First-principles data

Calculations on a Si vacancy near the interface of Si3N4 on Si(111) (0.7 Å into the Si from interface 1, at a site bonded to 1 N + 3 Si) with HSE (remark: one site in one model; shallow levels aren't counted; a nearby site is lower; a lower state of another sort isn't counted; the defect moves or rebonds away from this site; includes a wider rearrangement of the stack) yield a preferred charge state for a Fermi level at the Si valence-band edge of 2 e and a defect charge state with the Fermi level at the Si conduction band edge of -1 e. Calculations on Ti on Si's site with added H near the interface of Si4O5N2 on Si(001) (3.1 Å into the Si from interface 1) with HSE (remark: one site in one model; shallow levels aren't counted; the passivant doesn't stay bonded at the defect; includes a wider rearrangement of the stack) yield a preferred charge state for a Fermi level at the Si valence-band edge of 1 e and a defect charge state with the Fermi level at the Si conduction band edge of -1 e. Calculations on an N vacancy near the interface of Si2N2O on Si(001) (0.2 Å into the Si from interface 1) with TASK (remark: one site in one model; shallow levels aren't counted; the defect moves or rebonds away from this site) yield a preferred charge state for a Fermi level at the Si valence-band edge of 1 e and a defect charge state with the Fermi level at the Si conduction band edge of -1 e. With TASK, we obtain for Au on Si's site near the interface of SiO2 on Si(001) (3.6 Å into the Si from interface 1) (remark: one site in one model; shallow levels aren't counted) a preferred charge state for a Fermi level at the Si valence-band edge of 0.00 e and a defect charge state with the Fermi level at the Si conduction band edge of -1 e.